Relaxed structures from a DFT study of these cases:
- the reaction Sn(Me2amd)2* + F* + H(Me2amd)(g) → Sn(Me2amd)3* + HF(g) (Me2amd = N,N'-dimethylacetamidinate) at a top Sn atom (originally bonded to 5 O and 1 F) on fluorinated rutile SnO2(110), with 9.3 F per nm²
- the reaction Sn(Me2amd)3* + F* → Sn vacancy + SnF(Me2amd)3(g) (Me2amd = N,N'-dimethylacetamidinate) at a top Sn atom (originally bonded to 5 O and 1 F) on fluorinated rutile SnO2(110), with 9.3 F per nm²
- the reaction Sn* + 4 F* → Sn vacancy + SnF4(g) at a top Sn atom (originally bonded to 5 O and 1 F) on fluorinated rutile SnO2(110), with 9.3 F per nm²
- the reaction Sn* + 4 F* + 3 H(Me2amd)(g) → Sn vacancy + SnF(Me2amd)3(g) + 3 HF(g) (Me2amd = N,N'-dimethylacetamidinate) at a top Sn atom (originally bonded to 5 O and 1 F) on fluorinated rutile SnO2(110), with 9.3 F per nm²
- a top Sn atom (originally bonded to 5 O and 1 F) carrying 2 Me2amd (the surface has 2 F fewer; Me2amd = N,N'-dimethylacetamidinate) on fluorinated rutile SnO2(110), with 9.3 F per nm²
- a top Sn atom (originally bonded to 5 O and 1 F) carrying 3 Me2amd (the surface has 3 F fewer; Me2amd = N,N'-dimethylacetamidinate) on fluorinated rutile SnO2(110), with 9.3 F per nm²

They can include metastable forms and reference structures, such as a clean host or a free molecule. Learned potentials proposed many of the starting structures, and made any amorphous part.

A slab (C12F21H27N6O84Sn48), relaxed in r2SCAN+rVV10 with the first 78 atoms held:
198
Lattice="11.7086 0 0 4.0184 10.9974 0 0 0 35" pbc="T T F"
F 2.622 1.834 6.001
F 5.241 3.667 6.001
F 7.865 5.499 6.001
F 10.487 7.33 6.001
F 13.108 9.16 6
F 4.019 10.996 6
F 7.162 0.92 6.77
F 9.783 2.751 6.77
F 12.404 4.586 6.769
F 3.317 6.419 6.77
F 5.939 8.251 6.77
F 8.559 10.085 6.769
Sn 11.705 0.003 7.896
Sn 2.618 1.837 7.897
Sn 5.239 3.67 7.898
Sn 7.86 5.502 7.898
Sn 10.481 7.336 7.897
Sn 13.102 9.168 7.897
O 9.626 0.187 8.003
O 4.697 1.655 8.011
O 12.247 2.02 8.004
O 7.318 3.487 8.01
O 3.159 3.853 8.006
O 9.939 5.321 8.011
O 5.781 5.686 8.006
O 12.56 7.154 8.012
O 8.402 7.519 8.005
O 3.473 8.987 8.01
O 11.023 9.352 8.005
O 6.094 10.82 8.011
Sn 5.851 0.004 8.1
Sn 8.472 1.837 8.101
Sn 11.093 3.67 8.098
Sn 13.714 5.503 8.1
Sn 4.627 7.336 8.1
Sn 7.248 9.169 8.099
O 7.161 0.921 9.353
O 9.782 2.755 9.352
O 12.402 4.587 9.352
O 3.316 6.42 9.352
O 5.937 8.254 9.352
O 8.558 10.087 9.352
O 11.704 0.006 9.982
O 2.617 1.838 9.983
O 5.239 3.671 9.983
O 7.86 5.503 9.983
O 10.481 7.336 9.983
O 13.102 9.17 9.983
Sn 1.308 0.92 11.277
Sn 3.929 2.753 11.277
Sn 6.55 4.586 11.278
Sn 9.171 6.419 11.278
Sn 11.792 8.252 11.277
Sn 14.413 10.085 11.277
O 9.217 0.772 11.363
Sn 7.162 0.921 11.416
O 5.106 1.071 11.364
O 11.839 2.604 11.364
Sn 9.783 2.753 11.415
O 7.727 2.903 11.363
O 2.751 4.437 11.364
Sn 12.404 4.586 11.414
O 10.348 4.736 11.364
O 5.373 6.27 11.362
Sn 3.317 6.42 11.415
O 12.969 6.569 11.362
O 7.994 8.103 11.363
Sn 5.938 8.252 11.415
O 3.882 8.402 11.363
O 10.614 9.936 11.362
Sn 8.559 10.085 11.415
O 6.503 10.235 11.362
O 11.706 0.004 12.594
O 2.618 1.837 12.595
O 5.239 3.671 12.595
O 7.86 5.504 12.595
O 10.482 7.336 12.595
O 13.102 9.169 12.594
O 7.172 0.906 13.415
O 9.766 2.719 13.478
O 12.399 4.554 13.464
O 3.333 6.398 13.455
O 5.972 8.249 13.465
O 8.595 10.088 13.479
Sn 2.613 1.834 14.615
Sn 5.25 3.658 14.623
Sn 7.866 5.501 14.618
Sn 10.496 7.318 14.626
Sn 13.104 9.164 14.631
Sn 4.03 10.979 14.624
O 9.681 0.134 14.715
O 4.653 1.699 14.689
O 12.261 1.973 14.73
O 7.292 3.54 14.677
O 3.18 3.817 14.726
O 9.913 5.342 14.661
O 5.811 5.655 14.726
O 12.55 7.165 14.665
O 8.44 7.484 14.734
O 3.464 8.999 14.666
O 11.054 9.284 14.719
O 6.088 10.849 14.656
Sn 5.897 0.028 14.816
Sn 8.437 1.797 14.822
Sn 11.054 3.641 14.784
Sn 13.71 5.489 14.766
Sn 4.645 7.339 14.763
Sn 7.291 9.191 14.792
O 7.134 0.955 16.041
O 9.698 2.799 16.131
O 12.366 4.568 16.073
O 3.327 6.416 16.062
O 5.973 8.268 16.08
O 8.573 10.148 16.136
O 2.615 1.779 16.688
O 5.242 3.687 16.7
O 7.913 5.466 16.699
O 10.536 7.215 16.694
O 13.161 9.068 16.681
O 4.128 10.895 16.684
Sn 3.897 2.746 17.869
Sn 6.552 4.632 17.898
Sn 11.816 8.22 17.927
Sn 14.432 10.063 17.904
Sn 1.295 0.895 17.952
O 2.759 4.39 17.993
Sn 9.204 6.405 17.951
O 9.365 0.673 18.051
O 11.803 2.524 18.142
Sn 12.366 4.531 18.131
O 5.424 6.262 18.07
Sn 3.317 6.416 18.128
O 12.954 6.548 18.067
O 8.078 8.105 18.15
Sn 5.998 8.298 18.144
O 3.909 8.417 18.072
Sn 9.638 2.604 18.223
O 10.261 4.649 18.213
Sn 8.729 10.178 18.228
O 6.58 10.305 18.173
O 10.642 9.712 18.278
O 5.134 1.252 18.408
O 7.516 3.01 18.555
F 2.509 1.917 19.274
F 5.097 3.744 19.319
F 7.866 5.622 19.287
F 10.581 7.105 19.318
F 13.232 9.03 19.269
F 4.11 10.927 19.332
F 12.583 4.572 20.046
F 3.411 6.308 20.044
Sn 6.415 1.979 20.099
F 5.903 8.257 20.08
N 9.563 2.42 20.383
H 11.089 9.86 20.423
N 8.677 10.253 20.399
N 8.017 0.694 20.586
H 9.517 8.361 20.629
H 5.952 5.189 20.669
H 10.274 4.341 20.756
H 7.778 8.373 20.945
C 9.143 1.291 20.96
C 4.091 0.238 21.125
N 4.537 1.474 21.072
C 8.704 8.937 21.06
C 10.335 3.353 21.205
C 11.675 10.396 21.158
H 11.395 3.103 21.267
H 12.559 9.81 21.385
H 4.247 3.496 21.529
H 2.781 2.544 21.565
N 6.741 3.458 21.614
C 6.477 4.898 21.571
H 7.392 5.493 21.624
H 14.438 10.743 21.643
H 2.117 0.597 21.812
C 3.844 2.528 21.806
H 6.615 9.9 21.899
C 9.965 0.656 22.046
C 6.961 10.918 22.042
H 8.928 9.063 22.123
H 11.084 10.548 22.062
H 9.905 3.412 22.208
H 10.77 1.309 22.363
H 5.816 5.195 22.391
H 9.352 0.374 22.901
H 3.975 2.396 22.884
C 6.915 2.917 22.855
N 6.766 1.644 23.007
H 3.212 0.089 23.088
H 7.809 4.726 23.655
C 7.271 3.844 23.993
H 10.754 10.978 24.247
C 6.944 1.051 24.31
H 6.366 4.185 24.505
H 7.966 1.152 24.706
H 7.879 3.317 24.726
H 6.268 1.469 25.069
